Computed values

Compound; Symmetry; System; Theory; Remark; Substitution energy E_sub [eV]
Ga2S2Te; I41md; Se at the Ga position, 1 in 12; r2SCAN; -; 3.41
PdAsS; P213; P at the S position, 1 in 8; r2SCAN+SOC; doubtful: it includes the strain energy of another functional's geometry; 0.31
Mg3BN3; P63/mmc; Se substituting for N (5-fold site), 1 in 24; PET-OMat-S (machine-learned potential); -; 0.87
Ag4TeO4S; P213; Zn at the Ag position (3-fold site), 1 in 16; HSE06; doubtful: it includes the strain energy of another functional's geometry; -0.37
ScAs3S6; P21/m; Sn at the As position (site 1 of 3), 1 in 12; HSE06+D3(BJ); doubtful: it includes the strain energy of another functional's geometry; -0.23
WAs2 (tungsten diarsenide); C2/m; Br at the As position (6-fold site), 1 in 24; HSE06; -; 2.71
ordered Zr0.25Ti0.75V2; P3m1; Ta at the Ti position (next to 1 Ti, 12 V and 3 Zr), 1 in 9; r2SCAN; -; -0.65
ZrNbZn6; P4/mmm; Mg at the Zn position (next to 4 Nb and 8 Zn), 1 in 24; SevenNet-l3i5 (machine-learned potential); -; 0.44
LaIrAl3; I4mm; Gd at the La position, 1 in 5; HSE06; doubtful: it includes the strain energy of another functional's geometry; 0.24
In3Al4P6As; Cm; B at the Al position (site 3 of 4), 1 in 12; r2SCAN; -; 2.25
MgCuVO4; Cmcm; Cl at the O position (4-fold site), 1 in 16; r2SCAN+rVV10; -; 2.68
β-YDS; -; La at the Y position, 1 in 6; HSE06; doubtful: it includes the strain energy of another functional's geometry; 0.41